DFT results

transition-state theory on RPBE//r2SCAN+rVV10 run on α-cristobalite SiO2(101) with 4.9 F per nm², ligand transfer F* + SiHCl(CH3)2 → H* + SiFCl(CH3)2, which hands H to a top Si atom (originally bonded to 3 O and 1 F), 1.63 nm² cell (remark: r2SCAN+rVV10 missed its lab check on barriers) finished: log10 of the rate per vacant site in s⁻¹ for barrier crossing from the gas phase, 1 Torr and 150 °C = -24.2, log10 of the rate per vacant site in s⁻¹ for barrier crossing from the gas phase, 1 Torr and 250 °C = -19.5, log10 of the rate per vacant site in s⁻¹ for barrier crossing from the gas phase, 1 Torr and 350 °C = -16.3
HSE06 ΔSCF on r2SCAN+rVV10 geometries run on bare amorphous HfO2, O atom (in CH3O; bonded to C, and to Hf of the surface) of reacted MeOH (split into CH3O (on Hf) and H (on O)), coverage 0.84 per nm² (remark: its lab check passed, but had no case like this; one small patch, and a learned potential made the glass; other products may be lower) finished: EB(O 1s) (adsorbate-free surface E_vac = 0, calibrated to one experimental line) = 535.96 eV, binding energy offset of the oxygen 1s photoemission peak from the substrate's own peak = 0.34 eV